DFT results

formula  symmetry  method  result
Sr-Pd-In compound SrPdIn2  #63  r2SCAN  product of λ and the phonons' mean square energy in r2SCAN, with any correction for spin-orbit coupling 45 meV²; logarithmic mean energy of the phonons that couple in r2SCAN, with any correction for spin-orbit coupling 9.3 meV; thermodynamic critical field at 0 K 0 mT
lanthanum titanium nitride La3Ti2N6  #139  r2SCAN  product of λ and the phonons' mean square energy in r2SCAN, with any correction for spin-orbit coupling 387 meV²; logarithmic mean energy of the phonons that couple in r2SCAN, with any correction for spin-orbit coupling 25.9 meV
Zr-Cu-Al compound ZrCu7Al5  #44  r2SCAN  product of λ and the phonons' mean square energy in r2SCAN, with any correction for spin-orbit coupling 132 meV²; logarithmic mean energy of the phonons that couple in r2SCAN, with any correction for spin-orbit coupling 19.6 meV
Mg-Pd compound MgPd2  #62  r2SCAN  product of λ and the phonons' mean square energy in r2SCAN, with any correction for spin-orbit coupling 28 meV²; logarithmic mean energy of the phonons that couple 13.5 meV